Task: estimate the HSE result for In2GaAlAs4 (Cm).
Answer: calculated smallest direct gap 0.764 eV

Task: estimate the GGA-PBE result for trigonal YScInN3 (P3m1).
Answer: calculated smallest direct gap 2.060 eV

Q: What does optB86b-vdW give for cristobalite-type BAsO4 (I-4) (+1.5% biaxial strain in the (001) plane)?
A: The calculated smallest direct gap is 4.661 eV.

Q: What does HSE06@PBE give for tetragonal Si3Sn (P-4m2) ((001)-plane biaxial strain: +1.6%, cell clamped out of plane)?
A: The calculated smallest direct gap is 1.021 eV.

Q: What does PW91 give for tetragonal LuNbO4 (lutetium niobate) (P-4m2) (external pressure of 12 GPa)?
A: The calculated smallest direct gap is 1.859 eV.

Task: estimate the revPBE result for Li2O (Pn-3m).
Answer: calculated smallest direct gap 3.089 eV

Q: What does r²SCAN give for rhombohedral Bi2AlGaO6 (R-3) (external pressure of 15 GPa)?
A: The calculated smallest direct gap is 3.018 eV.

Task: estimate the PBE0@PBE result for Sn3CdO4 (P4mm) (on the lattice of Sn3MgO4).
Answer: calculated smallest direct gap 2.388 eV

Task: estimate the GGA-PBE result for orthorhombic MgZr2O5 (Cmcm).
Answer: calculated smallest direct gap 4.409 eV

Q: What does r2SCAN+D3(BJ)-ATM give for trigonal Ga8Se5S3 (P3m1)?
A: The calculated smallest direct gap is 1.321 eV.

Task: estimate the r2SCAN+D3(BJ)+SOC result for orthorhombic YSc2In2N5 (Imm2) (biaxially strained by -1% in the (001) plane).
Answer: calculated smallest direct gap 1.345 eV

Task: estimate the HSE06@PBE result for Ga5AlP6 (P3m1).
Answer: calculated smallest direct gap 2.261 eV